cubic AgF6KRbRh (F-43m, cubic)
functional: WC
polycrystalline shear modulus in the Voigt-Reuss-Hill approximation: 12.03 GPa
modulus of elasticity (Hill average): 33.62 GPa
highest Γ-point phonon frequency of the simulation cell: 514.3 cm-1
Poisson's ratio from the Hill-averaged bulk and shear moduli: 0.398
speed of sound (longitudinal, polycrystalline): 3.908 km s⁻¹
S-wave velocity of the polycrystalline material: 1.611 km s⁻¹